Computed values

SmZn2Al2 intermetallic (space group I4/mmm) by HISS (remark: not the ground state) -> DOS within ~0.4 eV of EF 0.341 states/eV per atom, spin polarization near the Fermi level 13.49 %, highest spin moment of any atom 5.850 μ_B
uranium lanthanum oxide (ULa2O6) (space group P-3m1), (11-20) facet, 5.9 Å thick film by HISS+SOC (remark: doubtful: it includes the strain energy of another functional's geometry) -> surface energy 0.72 J/m2
Ta2Mo3 intermetallic (space group P4/mmm), (110) facet, 9.0 Å thick film by DFT (r2SCAN) -> electron work function 4.58 eV
lanthanum chromium aluminum sulfide (La3CrAlS7) (space group P63) by N12 (remark: doubtful: it includes the strain energy of another functional's geometry) -> formation energy from the elements -1.62 eV per atom
La2AgAl7 intermetallic (space group P-4m2) by sX-LDA -> DOS within ~0.4 eV of EF 0.324 states/eV per atom
cadmium antimonide (CdSb2) (space group P-3m1), P atom occupying a Sb lattice site (P_Sb), 1 in every 18 substituted by DFT (r2SCAN) -> substitutional energy 0.35 eV
BaAuSn (space group P63/mmc) by r²SCAN+SOC -> formation energy from the elements -0.78 eV per atom
radium chromium sulfide (RaCrS2) (space group P4/nmm) by DFT (PBEsol) -> DOS within ~0.4 eV of EF 0.229 states/eV per atom, spin polarization near the Fermi level 65.92 %, highest spin moment of any atom 3.279 μ_B
tin zinc sulfide (SnZnS2) (space group Cm), two-dimensional structure, 1L nanosheet by r²SCAN+D3(BJ)-ATM+SOC -> direction-averaged hole mass mh (harmonic mean) 0.727 m_e
Co2AlSi2 (space group P-3m1), In substituting for Si, 1 in 18 by DFT (r2SCAN) -> substitutional energy 1.85 eV
MgTaRh2 intermetallic (space group P4/mmm), (110) facet, 4.3 Å thick film by hybrid DFT (HSE06) -> calculated band gap 0.00 eV
Zr4RhCu3 intermetallic (space group R-3m), neutral Zr vacancy defect (Vac_Zr) (14-fold site), periodic cell with 32 atoms by DFT (r2SCAN) -> DOS within ~0.4 eV of EF 0.797 states/eV per atom
rubidium mercury bromide (RbHgBr3) (space group C2/m) by PET-OMat-S (machine-learned potential) -> B0 7 GPa
Ag4Te11SI4 (space group P1), close dopant pair by DD-RSH-CAM -> calculated widest band gap in the vicinity of the Fermi level 1.893 eV, calculated E_LUMO − E_HOMO 1.893 eV
C38-type AlMnGe, (100) facet, 7.7 Å thick film by DFT (PBEsol) -> surface energy 1.64 J/m2
AuBi (space group P63/mmc), (10-10) surface, 4.0 Å film by HSEsol -> DOS within ~0.2 eV of EF 0.215 states/eV per atom